Calculated properties

crystal  case  method  remark  BE(P 2p3/2) relative to E_vac of the surface prior to adsorption (single-line experimental calibration) [eV]  EB(P 2p3/2) − EB(substrate P 2p3/2) [eV]  initial-state component of the P 2p3/2 binding energy shift with respect to the substrate line [eV]  ΔBE_final(P 2p3/2) vs. substrate peak [eV]
clean InP(110) surface  surface P atom (bonded to 3 In, and to In of the adsorbate; 0.1 Å below the adsorbate-free surface's top heavy atom; one of 2 alike) beside the adsorbed product of the step InMe3 → InMe2* + Me*, adsorbate coverage of 0.68 per nm²  r2SCAN ΔSCF on r2SCAN+rVV10 geometries  its lab check passed, but had no case like this; the product may have lower forms  133.28  -0.04  -0.14  0.10